Simulation summary

1T-HfS2, platinum at an interstitial site by r2SCAN+rVV10 (remark: this charge state isn't settled) => Q_Bader(Pt), q = +2 0.36 e